Computed values

| Compound | Method | Remark | Result |
|---|---|---|---|
| magnesium (0001)/magnesium fluoride (110) interface | r²SCAN+rVV10 | this method failed a lab check: a work of adhesion's change between two substrates | interfacial cleavage energy 0.630 J/m^2; Wad (capped at 2γ_metal) 0.629 J/m^2; wetting angle 92.9 degrees |
| PbTiO3/NaTa0.5Sb0.5O3 on NaTa0.5Sb0.5O3(001) | a dielectric-dependent hybrid + SOC | this method failed a lab check: barrier for electrons | conduction band step from PbTiO3 to NaTa0.5Sb0.5O3 1.19 eV |